DFT results

- SiHCl$_{3}$ + bare rutile SnO$_{2}$(110) system, non-dissociative adsorption, θ = 0.78 nm⁻²: RPBE-D3//r2SCAN+rVV10 (remark: not checked against measurements; depends on the slab's thickness; at best metastable, as a reacted form is lower in r2SCAN+rVV10) E$_{ads}$ (negative for stable adsorption) -0.71 eV